{"compound": "La3NbO7", "space_group": "Cmcm, #63", "system": "[010] axis strained uniaxially by +0.8%", "method": "DFT-PBEsol", "total energy per atom referenced to zero strain [meV atom⁻¹]": 0.322, "stress along the uniaxial loading direction (positive for tension) [GPa]": 1.095}
{"compound": "ordered CaAl1.5Ga2.5", "space_group": "Amm2, #38", "system": "+1% biaxial strain parallel to (010)", "method": "PET-OMat-S (machine-learned potential)", "total energy per atom referenced to zero strain [meV atom⁻¹]": 1.151, "avg. in-plane stress (+ = tension) [GPa]": 0.884}
{"compound": "CrNi6Sn", "space_group": "P4/mmm, #123", "system": "[001] axis strained uniaxially by +1%", "method": "DFT-PBEsol", "total energy per atom referenced to zero strain [meV atom⁻¹]": 0.555, "stress along the uniaxial loading direction (positive for tension) [GPa]": 1.702}
{"compound": "SnMgSSe", "system": "sheet, +2.25% biaxial strain in its plane", "method": "PET-OMat-S (machine-learned potential)", "total energy per atom referenced to zero strain [meV atom⁻¹]": 10.18, "average in-plane stress (tensile positive) [N/m]": 1.919}
{"compound": "PdNi3GeSi3", "space_group": "R3, #146", "system": "[11-20] axis strained uniaxially by +2%", "method": "SevenNet-0 (machine-learned potential)", "total energy per atom referenced to zero strain [meV atom⁻¹]": 0.864, "stress along the uniaxial loading direction (positive for tension) [GPa]": 1.046}
{"compound": "Ba2Lu2O5", "space_group": "Ima2", "system": "+1.5% biaxial strain in the (100) plane", "method": "DFT-PBEsol", "total energy per atom referenced to zero strain [meV atom⁻¹]": 3.420, "avg. in-plane stress (+ = tension) [GPa]": 2.265}
{"compound": "indium gallium zinc oxide", "space_group": "R3m, #160", "system": "-3% biaxial strain parallel to (11-20)", "method": "DFT-PBEsol", "total energy per atom referenced to zero strain [meV atom⁻¹]": 15.63, "avg. in-plane stress (+ = tension) [GPa]": -6.775}
{"compound": "SnGeBi4Te8", "space_group": "Cm", "system": "+3% uniaxial strain along [010], other dimensions held", "method": "MACE-MPA-0+D3(BJ) (machine-learned potential)", "total energy per atom referenced to zero strain [meV atom⁻¹]": 5.714, "stress along the uniaxial loading direction (positive for tension) [GPa]": 1.812}
{"compound": "SrCu2Se4", "space_group": "I4_1/a, #88", "system": "+3.6% biaxial (001) strain at constant perpendicular cell length", "method": "DFT-PBEsol", "total energy per atom referenced to zero strain [meV atom⁻¹]": 15.32, "avg. in-plane stress (+ = tension) [GPa]": 2.737}
{"compound": "Ag3Zn6Ga2BO12", "space_group": "I222, #23", "system": "+2.25% biaxial (010) strain at constant perpendicular cell length", "method": "DFT-PBEsol", "total energy per atom referenced to zero strain [meV atom⁻¹]": 10.81, "avg. in-plane stress (+ = tension) [GPa]": 6.553}
{"compound": "MoRu12", "space_group": "Im-3", "system": "+0.75% biaxial strain in the (001) plane", "method": "PET-OMat-S (machine-learned potential)", "total energy per atom referenced to zero strain [meV atom⁻¹]": 2.403, "avg. in-plane stress (+ = tension) [GPa]": 3.449}
{"compound": "La2PtAs2", "space_group": "P63/mmc", "system": "+3% biaxial strain in the (0001) plane, other dimensions held", "method": "PET-OMAD-S (machine-learned potential)", "total energy per atom referenced to zero strain [meV atom⁻¹]": 29.43, "avg. in-plane stress (+ = tension) [GPa]": 6.023}
{"compound": "Sc2Al3SiGe", "space_group": "P-1, #2", "system": "+4.5% biaxial (001) strain at constant perpendicular cell length", "method": "PET-OMat-S (machine-learned potential)", "total energy per atom referenced to zero strain [meV atom⁻¹]": 40.59, "avg. in-plane stress (+ = tension) [GPa]": 7.303}
{"compound": "Mg2CrTaN4", "space_group": "P2/m, #10", "system": "ε = +1.5% along [100], all other strain components zero", "method": "SevenNet-0 (machine-learned potential)", "total energy per atom referenced to zero strain [meV atom⁻¹]": 2.220, "stress along the uniaxial loading direction (positive for tension) [GPa]": 4.591}
{"compound": "Mo2RhNi", "space_group": "Pmmn, #59", "system": "+2.25% biaxial (001) strain at constant perpendicular cell length", "method": "MACE-MPA-0 (machine-learned potential)", "total energy per atom referenced to zero strain [meV atom⁻¹]": 24.64, "avg. in-plane stress (+ = tension) [GPa]": 11.69}
{"compound": "Ga2TeSe", "space_group": "Ima2", "system": "+3% biaxial strain in the (001) plane, other dimensions held", "method": "DFT-PBEsol", "total energy per atom referenced to zero strain [meV atom⁻¹]": 10.12, "avg. in-plane stress (+ = tension) [GPa]": 2.107}